Simulation summary

formula  space group  case  functional  remark  E_f [eV per atom]
Pt2Ge3  Pnma, #62  -  PBE  doubtful: it includes the strain energy of another functional's geometry  -0.40
TaSiC2  P63mc, #186  -  PBEsol  -  0.09
Li3Ga2AlSO5  P1  -  SevenNet-0 (machine-learned potential)  -  -1.95
ordered Si0.5Ge0.5  P-3m1, #164  -  PET-OMAD-S (machine-learned potential)  -  0.02
ordered Sc0.5Al0.5N  P4/mmm, #123  -  LDA  doubtful: it includes the strain energy of another functional's geometry  -2.02
Ta4Nb2N3  C2/m, #12  -  SevenNet-0 (machine-learned potential)  -  -0.92
Bi2Sb2TeSe5  -  atomically thin sheet  PBE  -  -0.28
ReCoB  Pnma, #62  -  SevenNet-l3i5 (machine-learned potential)  -  -0.30